First-principles data

| formula | space group | method | result |
|---|---|---|---|
| Co2Mg2Sn | P4/mbm | r2SCAN meta-GGA | electronic density of states at the Fermi level N(EF) 0.71 per eV per atom |
| AuC2CoV4 | P-6m2 | r2SCAN meta-GGA | total magnetic moment per atom 0.00 μB/atom |
| C12H14IN6O2S | P-1 | r2SCAN+rVV10 | modulus of the iodine nuclear quadrupole coupling e²Qq/h 71.7 MHz; frequency of the uppermost I NQR line 19.3 MHz |
| As2AuCa2Cu | P-6m2 | r2SCAN meta-GGA | elastic constant C11 163 GPa; elastic constant C12 74.8 GPa; elastic constant C13 28.1 GPa; elastic constant C33 86.4 GPa; elastic constant C44 30.5 GPa |